Q: What does GGA-PBEsol give for the Pu-Cd compound Pu3Cd (P4mm)?
A: The elastic constant C33 is 74.35 GPa, the elastic constant C44 is 47.68 GPa, the Poisson's ratio (Hill average) is 0.344, the longitudinal speed of sound in a polycrystal is 2.691 km/s, the transverse speed of sound in a polycrystal is 1.312 km/s and the elastic Debye temperature is 158.0 K.

Task: estimate the r²SCAN result for the rubidium tantalum niobium oxide Rb2TaNbO6 (Imm2).
Answer: electron effective mass 0.56 electron masses

Q: What does DD-r²SCANH give for the lithium selenide LiSe (Cmce)?
A: The theoretical band gap is 2.3 eV.

Task: estimate the HSE06+D3(BJ) result for C28H24N2O4S4 (P-1) (under an applied pressure of 2 GPa).
Answer: theoretical smallest direct gap 1.751 eV